DFT results

Calculations on HfW (Cmmm) with PET-OMat-S (machine-learned potential) yield a G$_{Hill}$ of 43.61 GPa, an aggregate Young's modulus Y (VRH) of 120.5 GPa, a VRH Poisson's ratio of 0.381, a polycrystalline longitudinal sound velocity of 3.730 km s⁻¹, a shear sound speed (polycrystalline) of 1.634 km s⁻¹ and a Debye temperature from elastic wave velocities of 208.0 K. Calculations on tetragonal lead titanium oxide (+2% biaxial strain in the (001) plane) with B3LYP yield a calculated smallest valence-to-conduction band gap at the same k-point of 3.421 eV.